First-principles data

Calculations on *CHCOH → *CHCO + *H on the Al/Ru-terminated RuAl(110) facet with optB88-vdW//rev-vdW-DF2 (remark: not checked against measurements) yield a ΔEr (each adsorbed species calculated separately) of -0.39 eV.
With HSE06-D3(BJ)//r2SCAN+rVV10, we obtain for the reaction AlMe3 → AlMe2* + Me* (dissociative adsorption) on clean, OH-free siloxane surface of α-quartz SiO₂(0001) (1.44 nm² cell) (remark: not checked against measurements) a reactant adsorption energy (negative if bound) of -0.62 eV.
Calculations on Ga replacing C in 4H-carborundum (P6₃mc) (4H polytype, hexagonal (h) C site, neutral, 1 unpaired electron, averaged over directions) with r2SCAN + T-matrix and Boltzmann transport (remark: this method missed its lab check; leaves out scattering by the defect's spin or reorientation; rough, as its electronic state depends on the k-points) yield a lattice thermal conductivity κL (300 K, 1e17 defects/cm³) of 423 W/(m·K), a κph (T = 300 K, n_def = 1 × 10¹⁸ cm⁻³) of 389 W/(m·K), a phonon thermal conductivity at 300 K and a defect density of 1 × 10¹⁹ cm⁻³ of 278 W/(m·K) and a κL at 300 K with 1 × 10²⁰ defects/cm³ of 130 W/(m·K).
With HSE06 (partly with r2SCAN force constants) + T-matrix and Boltzmann transport, we obtain for P on O's site in bixbyite In2O3 (Ia-3) (charge +3, P relaxed off the site, like an interstitial beside a vacancy, no free-carrier scattering, 1e20 defects/cm³) (remark: the same calculation in r2SCAN missed its lab check on dopants that give free carriers) a lattice thermal conductivity at 300 K with defect scattering from the mass difference only of 12.7 W/(m·K).
Calculations on the product complex of the gas-phase protolysis Ni(Me-amd)2 + HCOOH → Ni(Me-amd)(HCOO) + HMe-amd (singlet; HMe-amd: N,N'-dimethylacetamidine, Me-amd: N,N'-dimethylacetamidinate) with r2SCAN-D4//ωB97X-D3(BJ) (remark: not checked against measurements) yield a H(298 K) − ΣH(free reactants, 298 K) of -126.4 kJ/mol.
With HSE06 ΔSCF, we obtain for a Si atom (bonded to 1 H at 1.48 Å, 2 O at 1.62 to 1.63 Å and 1 Si at 2.38 Å; bonded to the added H; 0.2 Å into the amorphous SiO2 from the Si/SiO2 interface at the channel's upper face) at interstitial H (charge 0; spin moment 1 μB; 1.3 Å into the amorphous SiO2 from the Si/SiO2 interface at the channel's upper face) in a stack of ZrO₂/SiO₂ gate stack on Si(001) (remark: atoms' shifts narrowly missed their lab check; one small model of the interface; the mean of any spin-split line; the frozen core made Si's shifts 12% too large in test molecules) a Si 2p CLS vs. the same atom with the defect absent of 0.29 eV.
With r2SCAN+rVV10 on rev-vdW-DF2 geometries, we obtain for an ordered monolayer of the amine C12H27N (R-NH2 → RNH2*, R = dodecyl) on bare Al(111) surface (4.15 molecules per nm², 2 per cell) (remark: not checked against measurements) a bare-substrate work function of 4.15 eV.
Calculations on m-phase Hf₀.₅Zr₀.₅O₂ (P21/c) containing silicon at 6.25% and cerium at 6.25% of all cations (stress-free, one quasi-random Hf14Zr14Si2Ce2O64 cell) with r2SCAN+rVV10 (remark: not checked against measurements; the monoclinic phase is strongly distorted) yield an energy relative to the polar orthorhombic Pca2_1 phase of -30.2 meV per formula unit.
Calculations on the complex formed by Ge replacing Ga and Ca replacing Ga in wurtzite gallium(III) nitride (P6₃mc) (in its lowest form at each charge) with DFT-HSE06 (remark: not checked against measurements) yield a formation energy change ΔE_form of the defect in charge state 0 for a -1.5% hydrostatic change in cell volume of 182 meV, a formation energy change ΔE_form of the defect in charge state 0 for a +1.5% hydrostatic change in cell volume of -179 meV, a formation energy at -2% (001) biaxial strain relative to the unstrained crystal, q = 0 of 387 meV, a formation energy at +2% (001) biaxial strain relative to the unstrained crystal, q = 0 of -423 meV, a strain-induced shift in formation energy for the lowest-energy defect orientation, uniaxial stress along [100], -1% strain, q = 0 of 66 meV and a strain-induced shift in formation energy for the lowest-energy defect orientation, uniaxial stress along [100], +1% strain, q = 0 of -72 meV.
With RPBE//rev-vdW-DF2, we obtain for the reaction Hf(N(CH3)2)3(Cp)* → Hf(CH3NCH2)(N(CH3)2)2(Cp)* + H* on Hf/N-terminated HfN(100) (remark: this method puts whole depositions too far uphill) a ΔEr (each adsorbed species calculated separately) of -1.12 eV.
Calculations on Ruᵢ migration in Ni₃Si (trinickel silicide) (Pm-3m) with optB86b-vdW on r2SCAN geometries (remark: not checked against measurements; a lower path may be missing) yield an Em in the (001) plane of 1.03 eV, an upper bound on the migration barrier for three-dimensional diffusion of 1.34 eV, a highest saddle-point energy along the Ru diffusion path relative to bulk Ru of 5.12 eV and an activation energy for migration as a true interstitial, with no stop on a host atom's site of 1.25 eV.
With DFT-r2SCAN, we obtain for V_Ti-V_Si divacancy in TiSi (titanium monosilicide) (Pnma) (remark: this method missed its lab check on diffusion in compounds; uses lower magnetic states in which it wasn't relaxed; the path runs obliquely to this direction) a migration energy along the c axis of 2.08 eV and a c-axis diffusion activation energy Q, E_f + Em, stoichiometric composition at 300 °C of 5.82 eV.
With DFT-r2SCAN, we obtain for Y/P co-doped orthorhombic Pbcn HfO₂ with 3.12% Y and 3.12% P on the cation sites (stress-free, one quasi-random Hf30YPO64 cell) (remark: not checked against measurements) an energy relative to the polar orthorhombic Pca2_1 phase of 26.9 meV per formula unit.
Calculations on the gas-phase ligand exchange Ti(N(CH3)2)4 + BCl3 → Ti(N(CH3)2)3Cl + BCl2N(CH3)2 with ωB97M-V//ωB97X-D3(BJ) (remark: not checked against measurements) yield a ΔH‡(298 K) relative to separated reactants on the singlet surface of -120.2 kJ/mol.
Calculations on In diffusing by the vacancy mechanism in IrO₂ (iridium dioxide) (P4₂/mnm) (on Ir's site, paired with a vacancy of Ir) with RPBE on r2SCAN geometries (remark: not checked against measurements) yield an impurity–vacancy binding energy (positive if attractive) of 0.02 eV.
Calculations on a surface Co atom (bonded to 9 Co, and to Cl of the adsorbate; 0.1 Å above the adsorbate-free surface's top heavy atom; one of 5 alike) beside the adsorbed product of the step AlCl3 → AlCl2* + Cl* on bare Co(0001) (coverage 1.19 per nm²) with r2SCAN on r2SCAN+rVV10 geometries (remark: the product may have lower forms) yield a ground-state QTAIM charge of Co of 0.10 e, a Bader charge of Co with the core hole (hole charge included) of -0.01 e, a local spin magnetic moment on Co in the ground state of 1.89 μB and a local spin moment ms(Co) with the core hole present of 0.52 μB.
Calculations on the aqueous cleavage of the Ge-Si bond of GeH(OH)2-SiH3 (a cluster model of SiGe) by F⁻ with NH4⁺ (3 further explicit waters, etchant at 1 mol/L, its parts already together, associative path) with LC-ωPBE-D3(BJ)/SMD//B3LYP-D4 (remark: this method missed its lab check) yield a ΔGRC relative to isolated reactants (T = 25 °C) of 19.5 kJ/mol, a Gibbs free energy change at 25 °C from the separated reactants to transition state 1 (Ge-F bond-forming step) of 43.5 kJ/mol, a free energy of intermediate 1 (adduct) at 25 °C with respect to the separated reactants of 33.6 kJ/mol, a ΔG(isolated reactants → transition state 2) for cleavage of the Ge–Si bond at 25 °C of 155.0 kJ/mol, a Gibbs free energy of the second intermediate (bond cleaved, new group on the central atom) relative to the separated reactants at 25 °C of 140.9 kJ/mol and a Gibbs free energy of TS3 (H transfer) relative to the separated reactants at 25 °C of 144.2 kJ/mol.
Calculations on H₃O⁺-mediated Si–N bond hydrolysis in Si(OH)₃–N(CH₃)SiH₃ (SiCN cluster model) in aqueous solution (3 further explicit waters, etchant at 1 mol/L, associative path) with PBE0-D3(BJ)/SMD//B3LYP-D4 (remark: this method missed its lab check; the change with temperature is unreliable; ωB97M-V's Si-N barriers are far below those from measured etch rates) yield a log10(k_Eyring/s⁻¹) per bond at 80 °C with 1 mol/L etchant of 6.0 and a log10(k_Eyring/s⁻¹) per bond at 160 °C with 1 mol/L etchant of 5.4.
With RPBE, we obtain for diffusion of the Si self-interstitial along the (103)[010] symmetric tilt grain boundary in C11b WSi2 (remark: not checked against measurements) a defect segregation energy with respect to bulk WSi₂ (negative = bound) of -1.32 eV.
Calculations on Hf(CH3)2Cp2 adsorbed on Si-terminated HfSi(210) (axes b < c < a) with rev-vdW-DF2 (remark: this method missed its lab check on binding energies) yield a harmonic-oscillator adsorption free energy at 10 Pa, 200 °C of 0.14 eV, a harmonic-oscillator adsorption free energy at 10 Pa, 300 °C of 0.42 eV and a harmonic-oscillator adsorption free energy at 10 Pa, 400 °C of 0.71 eV.
With LAK with a full core hole on r2SCAN geometries, we obtain for an O atom (neighbours In at 2.09 Å (which has 5 O), In at 2.13 Å (6 O), Ga at 2.19 Å (5 O), In at 2.23 Å (6 O)) in a-InGaO (In:Ga = 1:1) (defect-free, quenched sample 2, rearranged to a lower form, 1 eV broadening, energy scale calibrated to ZnO's measured peak) (remark: such values missed their lab check; a learned potential made the glass) a rising-edge energy at 0.25 Mb in the O K-edge absorption spectrum of 531.27 eV, an O K-edge absorption centroid position in the 528–548 eV window of 538.45 eV, an energy of the 1st of 2 peaks in the oxygen K-edge X-ray absorption spectrum of 532.8 eV and an energy of the 2nd of 2 maxima in the oxygen K-edge X-ray absorption spectrum of 539.7 eV.
Calculations on the gas-phase reaction WO(OH)F₃ + H₂O → WO(OH)₂F₂ + HF with transition-state theory with Eckart tunneling on ωB97M-V//ωB97X-D3(BJ) (remark: this method missed its lab check on rates) yield a log10 of the high-pressure-limit rate constant (cm³ molecule⁻¹ s⁻¹) at 100 °C of -15.5, a log10 of the high-pressure-limit rate constant (cm³ molecule⁻¹ s⁻¹) at 200 °C of -15.3, a log10 of the high-pressure-limit rate constant (cm³ molecule⁻¹ s⁻¹) at 300 °C of -15.1 and a log10 of the high-pressure-limit rate constant (cm³ molecule⁻¹ s⁻¹) at 400 °C of -15.0.
With B2GP-PLYP-D3(BJ)//ωB97X-D3(BJ), we obtain for the gas-phase ion-pair formation e⁻ + Si(OMe)3(dmp) → Si(OMe)3⁻ + dmp⁺ (rearranged) + e⁻ (dmp: 3-dimethylaminopropyl) (remark: not checked against measurements) a thermodynamic threshold (T = 0 K) of 7.57 eV.
With RPBE on r2SCAN geometries, we obtain for Ca impurity in PtAl₂ (platinum dialuminide) (Fm-3m) (rich limits set by the pure elements or spontaneous vacancies, ignoring other compounds) (remark: the same calculation in r2SCAN missed its lab check) an activation energy for Al-vacancy-mediated diffusion at equilibrium under Pt-rich conditions, referenced to the most stable site of 1.08 eV and an equilibrium Ea for Al-vacancy-assisted diffusion from the ground-state site, Al-rich of 2.48 eV.